Q: What does DFT-r2SCAN give for trigonal lithium lutetium telluride (LiLuTe2) (space group No. 164)?
A: The net moment is 0.00 μB per atom.

Task: estimate the r²SCAN+rVV10 result for triclinic Zr5TiMo12O47Se (space group No. 1).
Answer: volume 15.6 Å³ per atom

Task: estimate the DFT-HSE06 result for CsY2CuSe4 (space group Cmcm).
Answer: calculated least direct gap 1.97 eV, calculated band gap with spin-orbit coupling 1.78 eV, density 5.22 g/cm³ and energy above competing phases 10 meV/atom

Task: estimate the DFT-r2SCAN result for monoclinic Ag4MnRu3(SO4)8 (space group No. 12).
Answer: energy of formation -1.23 eV per atom